Calculations on the etch step (*Si)(*SiH)2SiH + HF(g) + NH3(g) → (*Si)(*SiH)2SiF + H2(g) + NH3(g) (HF replacing H, with NH3 as the proton's relay) on Si(110), with one H on each top Si atom (1.25 nm² cell) with HSE06-D3(BJ)//r²SCAN+rVV10 with a CCSD(T) cluster correction (remark: r2SCAN+rVV10 missed its lab check on barriers) yield an activation energy from the adsorbed state of 1.14 eV, a saddle-point energy relative to the separated-reactant asymptote of 0.40 eV and a transition-state energy relative to the adsorbed products of 1.52 eV.

Calculations on the etch step (*O)2SiF2 + H2O(g) → (*O)SiF2(OH) + *OH (H2O breaking the Si-O back bond) on a-SiO$_2$ with F at an areal density of 4.1 × 10¹⁴ cm⁻² (at the Si that starts bonded to F at 1.56, F at 1.58, O at 1.60 and O at 1.61 Å, whose 1.61 Å bond breaks, 1.45 nm² cell) with HSE06-D3(BJ)//r²SCAN+rVV10 with a CCSD(T) cluster correction (remark: r2SCAN+rVV10 missed its lab check on barriers; one patch of a glass that a learned potential made; one site of one small amorphous model; the surface is metastable, as it has a lower form) yield an activation energy from the adsorbed state of 1.33 eV, a saddle-point energy relative to the separated-reactant asymptote of 1.05 eV, a reverse activation barrier of 1.06 eV and an effective barrier (largest energy rise from an earlier to a later state along the pathway) of 1.33 eV.

With RPBE//r²SCAN+rVV10, we obtain for the etch step (*Ge)(*GeCl)(*Si)SiCl + Cl2(g) → (*Ge)(*Si)SiCl2 + *GeCl2 (Cl2 breaking the Si-Ge dimer bond) on Si$_{0.5}$Ge$_{0.5}$(100)-(2×1), with one Cl on each dimer atom (1.22 nm² cell) (remark: r2SCAN+rVV10 missed its lab check on barriers; a lower path may exist; one random arrangement of the alloy) an activation energy from the adsorbed state of 1.79 eV, a saddle-point energy relative to the separated reactants of 1.92 eV, a reverse activation barrier, E$_a$,rev of 2.09 eV and an overall activation energy, taken as the largest climb from any state to a later one of 1.92 eV.

Calculations on the reaction N-SiH(NMe2)2* + N2H4 → N-SiH(NMe2)(NHNH2)* + HNMe2 (co-reactant's ligand exchange; following N-H* + SiH(NMe2)3 → N-SiH(NMe2)2* + HNMe2; the grafted Si is bonded to one NH of the surface) on β-Si$_3$N$_4$(0001) with mixed NH$_2$ (6.0 per nm²) and NH (6.0 per nm²) termination (1.50 nm² cell) with ωB97M-V//r²SCAN+rVV10 with a CCSD(T) cluster correction (remark: r2SCAN+rVV10 missed its lab check on barriers; a higher saddle may lie on the way) yield an activation energy from the adsorbed state of 1.76 eV, a ΔE$_{TS}$ with reactants at infinite separation as reference of 1.26 eV, a barrier for the back reaction of the adsorbed products of 1.49 eV and an overall activation energy, largest rise from any state to a later one, with desorption included of 1.76 eV.